DFT results

- Pd on a ZrO2 substrate: DFT-r2SCAN (remark: a learned potential made the glass; this method failed a lab check: effective work function on HfO₂) effective work function 4.96 eV
- Os3Sr on amorphous HfO2: DFT-r2SCAN (remark: a learned potential made the glass; this method failed a lab check: effective work function on HfO₂) effective work function 3.44 eV
- Mo3Hf on an Al2O3 substrate: DFT-r2SCAN (remark: a learned potential made the glass; this method failed a lab check: effective work function on HfO₂) effective work function 3.91 eV
- Tl3Lu on a ZrO2 substrate: DFT-r2SCAN (remark: a learned potential made the glass; this method failed a lab check: effective work function on HfO₂) effective work function 3.62 eV
- Sc3Ir on a HfO2 substrate: DFT-r2SCAN (remark: a learned potential made the glass; this method failed a lab check: effective work function on HfO₂) effective work function 3.38 eV
- HfMo on a HfO2 substrate: DFT-r2SCAN (remark: a learned potential made the glass; this method failed a lab check: effective work function on HfO₂) effective work function 3.50 eV
- Ti3Hf on a HfO2 substrate: DFT-r2SCAN (remark: a learned potential made the glass; this method failed a lab check: effective work function on HfO₂) effective work function 3.49 eV
- Pt3Ca on an Al2O3 substrate: DFT-r2SCAN (remark: a learned potential made the glass; this method failed a lab check: effective work function on HfO₂) effective work function 4.05 eV
- Bi on a HfO2 substrate: DFT-r2SCAN (remark: a learned potential made the glass; this method failed a lab check: effective work function on HfO₂) effective work function 4.42 eV
- Pd3Ta on a ZrO2 substrate: DFT-r2SCAN (remark: a learned potential made the glass; this method failed a lab check: effective work function on HfO₂) effective work function 4.37 eV
- W3Mo on a ZrO2 substrate: DFT-r2SCAN (remark: a learned potential made the glass; this method failed a lab check: effective work function on HfO₂) effective work function 4.04 eV
- Be3Nb on a ZrO2 substrate: DFT-r2SCAN (remark: a learned potential made the glass; this method failed a lab check: effective work function on HfO₂) effective work function 3.85 eV